## BeBrCl (Ima2)
DFT-HSE06 results
ΔE_f: -1.4 eV per atom

## Li₂PtH₄ (#123)
DFT-r2SCAN results
ΔE_f: -0.5 eV per atom

## Ti5Be2B4 (P-4m2)
DFT-r2SCAN results
ΔE_f: -0.7 eV per atom

## half-Heusler LuPdBi
DFT-r2SCAN results
ΔE_f: -1.0 eV per atom

## VW₂ReB₄ (#25)
DFT-r2SCAN results
ΔE_f: -0.5 eV per atom

## La₂MnI (#187)
DFT-PBE results
ΔE_f: -0.2 eV per atom

## Cr₂F₅ (#15)
DFT-r2SCAN results
ΔE_f: -2.9 eV per atom

## Li₂AuBi (#216)
DFT-PBE results
ΔE_f: -0.4 eV per atom

## Pd₂Sn (#62), spin polarisation off
DFT-r2SCAN results
ΔE_f: -0.5 eV per atom

## TlTh₂Te₆ (#71)
r²SCAN+rVV10 results
ΔE_f: -1.1 eV per atom

## perovskite CsCaH₃
DFT-PBE results
ΔE_f: -0.4 eV per atom

## Li₂FeSiO₄ (#4)
DFT-HSE06 results
ΔE_f: -2.4 eV per atom

## BaMg₂Ge₂ (#139)
DFT-PBE results
ΔE_f: -0.5 eV per atom

## Zr₂OsPtSb₂ (#122)
DFT-PBE results
ΔE_f: -0.8 eV per atom

## Li₂Fe₃O₅ (#1)
r²SCAN+U results
ΔE_f: -1.8 eV per atom

## BaAuGa₃ (#107)
DFT-r2SCAN results
ΔE_f: -0.6 eV per atom

## K2COS2·2H2O (C2)
DFT-r2SCAN results
ΔE_f: -1.1 eV per atom

## Li₅CuO₃ (#67)
DFT-r2SCAN results
ΔE_f: -1.7 eV per atom

## La₄Cu₃ReO₁₂ (#160)
DFT-r2SCAN results
ΔE_f: -2.4 eV per atom

## YAcO₂Cl₂ (#74)
DFT-r2SCAN results
ΔE_f: -3.4 eV per atom

## HfIr (#63)
DFT-r2SCAN results
ΔE_f: -1.1 eV per atom
measured: HfIr (phase not stated): formation enthalpy -196.1 kJ/mol (crystal structure not reported)

## Cs₂CoO₃ (#187)
r²SCAN+U results
ΔE_f: -1.2 eV per atom

## VBr2 (P-3m1)
r²SCAN+U+rVV10 results
ΔE_f: -1.2 eV per atom
measured: formation enthalpy -87.3 kcal/mol (298 K)

## Zn3NiO4 (Pm-3m)
r²SCAN+U results
ΔE_f: -1.5 eV per atom

## Na₂Cu₂IrO₆ (#12)
DFT-r2SCAN results
ΔE_f: -1.1 eV per atom

## RbCr₂F₆ (#5)
r²SCAN+U results
ΔE_f: -2.9 eV per atom

## Mg3TeS2 (Cmc21)
r²SCAN+rVV10 results
ΔE_f: -1.4 eV per atom

## LuNi₄Pb (#216)
DFT-r2SCAN results
ΔE_f: -0.2 eV per atom

## Zr6FeIn2 (P-62m)
DFT-r2SCAN results
ΔE_f: -0.2 eV per atom

## VSeBr (#59)
DFT-r2SCAN results
ΔE_f: -1.0 eV per atom

## LaLuS₃ (#62)
DFT-PBE results
ΔE_f: -2.1 eV per atom

## FeZrOF₅ (#74)
DFT-PBE results
ΔE_f: -2.9 eV per atom